Formula	System	Theory	Remark	Passivation reaction energy (negative if exothermic) exchanging atoms with O2 molecules and H2 molecules (Fermi level at mid-gap of In0.5Ga0.5As) [eV]	Passivation reaction energy (negative if exothermic) from H2O, releasing 1/2 H2 (Fermi level at mid-gap of In0.5Ga0.5As) [eV]
Ga dangling bond (backed by three As) with added OH near the interface of Al2O3 on In0.5Ga0.5As(110)	1.1 Å into the In0.5Ga0.5As from interface 1, the upper (110) face of In0.5Ga0.5As against Al2O3	HSE	one site in one model; the site was built around H, so may be tight; a lower structure may be missing; the passivant also bonds to other atoms; not checked against measurements	-3.42	-0.81